crystal & symmetry & theory & remark & result \\
\hline
Sc$_{2}$NO & #166 & DFT-r2SCAN & - & density of states N(E) averaged over approximately E$_{F}$ ± 0.2 eV 0.272 states/eV per atom; mean Fermi velocity ⟨v$_{F}$⟩ 6.639 10⁵ m/s; polarization-averaged intraband plasma energy 5.749 eV; ω$_{p}$ (basal plane) 6.047 eV; c-axis unscreened plasma energy 5.103 eV; orientation-averaged ρλ product 10.95 10⁻¹⁶ Ω m² \\
Cu3Sc2AlO6 & C2/m & DFT-r2SCAN & - & highest zone-center phonon frequency of the computed cell 729.0 cm-1; ΔE$_{mix}$ vs. R-3m CuAlO$_{2}$ and R-3m CuScO$_{2}$ 32.29 meV/atom \\
FeGeO3 & Pmma & DFT (LDA) & doubtful: it includes the strain energy of another functional's geometry & formation energy -1.51 eV/atom \\
ScCoIr$_{2}$B$_{2}$ & #66 & DFT-r2SCAN & - & density of states N(E) averaged over approximately E$_{F}$ ± 0.4 eV 0.400 states/eV per atom \\
GeSiO$_{4}$ & #65 & DFT-r2SCAN & - & volume 8.6 Å3/atom \\
ZnIn$_{4}$Sb$_{4}$S & #160 & rev-vdW-DF2 & - & volume 33.6 Å3/atom \\
Y$_{2}$Pt$_{2}$Au & #71 & DFT-r2SCAN & - & resistivity ρ at 300 K 21.1 μΩ cm \\
MgCd3S2Te2 & P3m1 & HSE12s & - & volume 29.6 Å3/atom \\
CaCu$_{2}$SiAs & #107 & TM & - & density of states N(E) averaged over approximately E$_{F}$ ± 0.2 eV 0.208 states/eV per atom \\
ZrNi$_{3}$B & #221 & DFT-r2SCAN & - & density of states N(E) averaged over approximately E$_{F}$ ± 0.2 eV 0.879 states/eV per atom \\
NbMoVCrC$_{2}$ & #99 & SevenNet-0 (machine-learned potential) & - & highest zone-center phonon frequency of the computed cell 783.8 cm-1; ΔE$_{mix}$ vs. P4mm NbMoCr$_{2}$C$_{2}$ and P4mm NbMoV$_{2}$C$_{2}$ -7.854 meV/atom \\
GaSe (gallium selenide) & #12 & r²SCAN+D3(BJ) & - & highest zone-center phonon frequency of the computed cell 311.2 cm-1 \\